Calculated properties

Formula	Symmetry	Case	Method	Mean outward relaxation of the nearest neighbours around the defect [Å]	Maximum atomic displacement in the host lattice [Å]
tetragonal PtPd2	I4/mmm	neutral missing palladium atom (v_Pd), supercell of 27 atoms	PBE	-0.047	0.056
Si6C5Ge	Pmm2	neutral C-on-Si antisite (site 2 of 4), 48-atom cell	r2SCAN	-0.236	0.405
defect chalcopyrite CdIn2Se4	I-4	neutral In-on-Cd antisite, 35-atom cell	r2SCAN	0.000	0.049
trigonal InGa5As5Sb	P3m1	neutral antimony-on-gallium antisite (Sb_Ga) (site 5 of 5), supercell of 36 atoms	r2SCAN	0.273	0.306